| formula | symmetry | system | functional | remark | energy relative to the P213 structure [meV/atom] |
|---|---|---|---|---|---|
| CoSi (cobalt monosilicide) | P63/mmc | - | PET-OMat-S (machine-learned potential) | - | 680.6 |
| NiSi (nickel monosilicide) | Fm-3m | - | MACE-MPA-0 (machine-learned potential) | - | 459.3 |
| stishovite (SiO2) | P42/mnm | - | MACE-MPA-0 (machine-learned potential) | - | 202.5 |
| RuGe | P63/mmc | - | LAK | - | 440.1 |
| RuSi | P63/mmc | started as wurtzite | rSCAN | doubtful: it includes the strain energy of another functional's geometry | 617.9 |
| MnSi (manganese silicide) | P63/mmc | starting from the NiAs-type structure | SevenNet-l3i5 (machine-learned potential) | - | 159.3 |
| FeSi (iron monosilicide) | Fm-3m | - | LAK | not the ground state; doubtful: it includes the strain energy of another functional's geometry | 659.5 |
| PtAl | R-3m | - | revPBE | doubtful: it includes the strain energy of another functional's geometry | 252.7 |
| HfSn | R-3m | - | MACE-MPA-0 (machine-learned potential) | - | 77.00 |